With PET-OMAD-S (machine-learned potential), we obtain for MoCoSi in Amm2 (+1.5% uniaxial strain along [001]) a total energy per atom referenced to zero strain of 3.023 meV per atom and a σ_uniaxial (tensile > 0) of 5.246 GPa.

With rev-vdW-DF2, we obtain for trigonal GST147 ((0001) in-plane biaxial strain of -1.5%) a total energy per atom referenced to zero strain of 3.411 meV per atom and a direction-averaged in-plane stress σip (positive for tension) of -1.146 GPa.

Calculations on B2 TiAl in Pm-3m with DFT-LDA yield a density of states within about 0.2 eV of the Fermi energy of 1.162 states/eV per atom, an average Fermi velocity of 2.706 10⁵ m/s, an orientationally averaged unscreened plasma frequency of 4.305 eV and a direction-averaged ρλ of 8.252 10⁻¹⁶ Ω m².

Calculations on GaAlNBi in Pmm2, No. 25 with PET-MAD-S 1.6 (machine-learned potential) yield a lowest zone-center optical phonon frequency (negative if imaginary) of 71.68 cm-1.

With DFT (PBEsol), we obtain for In2BAlN4 in I-4 (+1% biaxial strain in the (001) plane) a total energy per atom referenced to zero strain of 1.576 meV per atom and a direction-averaged in-plane stress σip (positive for tension) of 2.335 GPa.

Calculations on Cu2CdGeO4 in P-3m1 with MACE-MPA-0 (machine-learned potential) yield a formation energy of -0.91 eV per atom.

Calculations on GaAuScZr in F-43m, No. 216 with PET-OMat-S (machine-learned potential) yield a lowest zone-center optical phonon frequency (negative if imaginary) of 58.49 cm-1.

With DFT (PBEsol), we obtain for Y3CF5 in P-62m, No. 189 (at 4 GPa) a conduction-band effective mass of 0.43 m_e.

Calculations on CuAu-ordered Ga0.5Al0.5N in P-4m2, No. 115 with MS2 yield a conduction-band effective mass of 0.24 m_e.

Calculations on GaAlNAs in Pmm2 (+1.8% shear strain between [001] and [100]) with DFT (PBE) yield a mean nearest-neighbour (NN) spacing of 2.111 Å, a minimum distance from N to its nearest neighbors of 1.970 Å and a longest N–X distance (X = first-shell neighbor) of 2.116 Å.

With PBE+U, we obtain for CsRb3Co2O4 in P-1 a formation energy of -1.40 eV per atom.

With DFT (PBEsol), we obtain for Sb4Al2N3As3 in P3m1 a formation energy of 0.15 eV per atom.

Calculations on ordered Si0.5Ge0.5 in Cm, No. 8 with DFT (PBE) yield a direction-averaged hole mass mh (harmonic mean) of 0.129 m_e.

With r2SCAN meta-GGA, we obtain for B4NAsSb2 in R3m, No. 160 (remark: doubtful: it includes the strain energy of another functional's geometry) a formation energy of 0.52 eV per atom.

With DFT (PBEsol), we obtain for HfN in F-43m an incompressibility of 209 GPa. Measurements on HfN (Fm-3m) find a bulk modulus of 260 GPa.

With PBE0, we obtain for ZrLi2TeO6 in R3, No. 146 ((0001) in-plane biaxial strain of -1.6%) a computed smallest valence-to-conduction band gap at the same k-point of 5.753 eV.

With MACE-MPA-0 (machine-learned potential), we obtain for Ni4Sb3S5 in R3, No. 146 an incompressibility of 92 GPa.

With PET-OMat-S (machine-learned potential), we obtain for RuCrO3 in R3c, No. 161 (remark: not the ground state) a lowest zone-center optical phonon frequency (negative if imaginary) of 159.2 cm-1.

With DFT (PBEsol), we obtain for a freestanding sheet of diantimony tritelluride (strained -1.5% along both in-plane axes) a valence band maximum below the vacuum level of 4.77 eV.

With DFT (PBEsol), we obtain for ordered LiTa0.5Nb0.5O3 in R3, No. 146 (at 6 GPa) an a-axis length of 5.054 Å, a c of 13.64 Å, a ρ_calc of 6.335 g/cm³, a mean nearest-neighbour (NN) spacing of 1.914 Å, a minimum distance from Ta to its nearest neighbors of 1.902 Å and a longest Ta–X distance (X = first-shell neighbor) of 2.061 Å.

With GFN1-xTB (tight binding), we obtain for In4NAs3 in R3m a volume per atom of 24.6 Å³/atom.

Calculations on Ta2NbC3 in Immm with DFT (PBE) yield a volume per atom of 11.2 Å³/atom.

Calculations on ordered Sr0.5Ba0.5F2 in P4/mmm, No. 123 with r2SCAN meta-GGA (remark: doubtful: it includes the strain energy of another functional's geometry) yield a formation energy of -4.19 eV per atom.

Calculations on MoTi2ZrN4 in R3m, No. 160 (at 1.5 GPa) with DFT (PBE) yield a volume change of -0.534 %.

With PBE+U, we obtain for rhombohedral BiFeO3 in R3c (+3% biaxial strain in the (0001) plane) a computed E_gap of 2.06 eV.

With PET-OMat-S+D3(BJ) (machine-learned potential), we obtain for t-elemental selenium ((10-10) in-plane biaxial strain of -1.2%) a total energy per atom referenced to zero strain of 1.036 meV per atom and a direction-averaged in-plane stress σip (positive for tension) of -0.550 GPa.

With SCAN, we obtain for SnSi2 in C2/m, No. 12 (uniaxial strain ε = +1% along [001]) a density of states within about 0.4 eV of the Fermi energy of 0.134 states/eV per atom.

With vdW-DF-C09, we obtain for SnZrHf2O8 in P1, No. 1 a volume per atom of 11.8 Å³/atom.

Calculations on WMoSe2Te2 in P3m1 (+3% biaxial strain in the (0001) plane, other dimensions held) with GW (G0W0 from PBE) yield a computed E_gap of 0.78 eV.

Calculations on Mg7CaGe4 in P-43m, No. 215 with DFT (PBE) (remark: without LO-TO splitting) yield a top zone-centre optical mode of 305 cm-1.

With PBE+D3(BJ), we obtain for Bi3InTe3 in R3m, No. 160 a volume per atom of 32.1 Å³/atom.

Calculations on ordered W0.25Mo0.75S0.5Se1.5 in Cm, No. 8 with HSE06+D3(BJ)-ATM yield a computed smallest valence-to-conduction band gap at the same k-point of 1.812 eV.